PBEsol on HSE06 geometries predicts that a Ge dangling bond (backed by three Ge) (charge 0; spin moment 1 μB; 1.4 Å into the Ge from the interface; nearest its centre are Ge at 0.0 Å, Ge at 2.5 Å and Ge at 2.5 Å) in a stack of GeO2-on-germanium system with (001) substrate orientation (remark: atoms' shifts narrowly missed their lab check; one small model of the interface) has an initial-state Ge 2p binding-energy shift caused by the defect (one atom 4.2 Å from the defect's centre, the higher in value of 2 sorts there) of 0.06 eV and an initial-state O 1s binding-energy shift caused by the defect (one atom 4.2 Å from the defect's centre) of 0.02 eV.